Calculations on Mn at a (10-11)[1-210] STGB in hcp Ru (occupying Ru lattice sites, 2.53 solutes per nm²) with GGA-PBEsol (remark: the functionals differ on the solute's moment) yield a local magnetic moment on the Mn solute of 1.42 μB.
Calculations on manganese at a Σ5 coincidence-site-lattice symmetric tilt boundary in fcc Cu, (210) plane and [001] tilt axis (occupying Cu lattice sites, 7.0 solutes per nm²) with LDA yield a local magnetic moment on the Mn solute of 3.71 μB.
With LDA, we obtain for Mn substituting for Ni at the Σ5 (310)[001] symmetric tilt grain boundary in CsCl-type NiAl (3.86 solute atoms per nm²) a local magnetic moment on the Mn solute of 2.62 μB.